- Cr2Si3Ti3 (P6_3/mcm, no. 193), point defect H_i^0, 32 atoms per supercell: DFT (r2SCAN) largest host-atom relaxation distance 0.013 angstrom
- ORb2S2Zn2 (C2/m, no. 12), point defect O_i^0, 28 atoms per supercell: hybrid DFT (HSE06) largest host-atom relaxation distance 0.454 angstrom
- Sr4Ga3Ge (Pmm2), neutral Ga vacancy (site 2 of 3), 32-atom cell: DFT (r2SCAN) largest host-atom relaxation distance 0.175 angstrom
- potassium hexachlorocadmate (R-3c, no. 167), point defect Li_i^0, 44 atoms per supercell: DFT (r2SCAN) largest host-atom relaxation distance 0.756 angstrom
- HfMoN2 (P-6m2, no. 187), point defect B_i^0, 32 atoms per supercell: DFT (r2SCAN) largest host-atom relaxation distance 1.468 angstrom
- Hf5IrNi2 (Fmmm, no. 69), point defect B_i^0, 32 atoms per supercell: DFT (r2SCAN) largest host-atom relaxation distance 0.457 angstrom
- In3Sn5 (Pmmm), neutral Sn interstitial, 32-atom cell: DFT (PBEsol) largest host-atom relaxation distance 2.300 angstrom
- As4GaIn3 (R3m, no. 160), point defect H_i^0, 48 atoms per supercell: DFT (r2SCAN) largest host-atom relaxation distance 0.515 angstrom